Calculated properties

* Ge2SeSO6 [Pm]: SCAN computed E_g (direct) 3.287 eV
* Sc5YN6 [C2/m]: PBEsol lattice parameter a 13.99 angstrom, unit cell dimension b 3.208 angstrom, lattice parameter c 6.424 angstrom, theoretical density 4.708 g/cm³, average distance from each atom to its closest neighbor 2.212 angstrom, conventional-cell β 103.3 deg
* Ag6AlBi [Pmm2], +1.5% uniaxial strain along [010]: PBE+D3(BJ) computed band-gap energy 0.0 eV
* ordered K1.5Li0.5O [Pn-3m], at 12 GPa: WC computed E_g (direct) 2.142 eV
* WNbO4 [Cmmm]: PET-OMat-S (machine-learned potential) (remark: doubtful: it relaxed to a cell whose proportions differ from the given one's by over 8%; without LO-TO splitting) highest Γ-point phonon frequency 679 cm⁻¹
* Ni2AgSn [Fm-3m], +2.4% biaxial strain in the (111) plane: PBE V/N 15 A^3/atom
* PtPdSi2 [Pmn21], +0.8% biaxial strain in the (001) plane: LDA N(E) within ~0.2 eV of E_F 0.226 states/eV per atom, strain energy 1.587 meV per atom, mean in-plane normal stress in the tension-positive convention 2.144 GPa
* WMo [Amm2], +1.5% uniaxial strain along [010]: r2SCAN N(E) within ~0.2 eV of E_F 0.465 states/eV per atom
* InBiFe2O6 [R3]: revTPSS maximum local spin moment 3.815 Bohr magnetons
* ReSTe, sheet: PBE average distance from each atom to its closest neighbor 2.516 angstrom, thickness t measured between outermost atomic centres 3.526 angstrom, lattice parameter a 3.261 angstrom, average Re-site bond length (6 nearest neighbors) 2.590 angstrom
* CdCl2, two-dimensional structure, +0.8% biaxial strain in its plane: HSE06 computed band-gap energy 5.2 eV
* ZnCd2Se2Te [P3m1]: PET-OMAD-S (machine-learned potential) elastic constant C44 14.12 GPa, polycrystalline Poisson's ratio ν (Hill average) 0.349, longitudinal sound velocity v_l (polycrystalline) 3.578 km s⁻¹, polycrystalline transverse sound velocity 1.724 km s⁻¹, Debye temperature from elastic constants 189.9 K
* TiTaRuCu [P4mm]: r2SCAN formation energy from the elements -0.3 eV per atom
* cubic perovskite RbZnF3, +2% biaxial strain in the (110) plane, other dimensions held: PBEsol average distance from each atom to its closest neighbor 2.243 angstrom, min. F–1NN distance 2.073 angstrom, maximum distance from F to its first-shell neighbors 2.093 angstrom
* Sn3SSe5 [P3m1], -1.5% uniaxial strain along [0001]: PBE conduction-band effective mass 0.26 m0
* NdPd2Si2 [I4/mmm], +1.6% biaxial strain in the (001) plane: PBEsol out-of-plane strain normal to (001) -1.573 %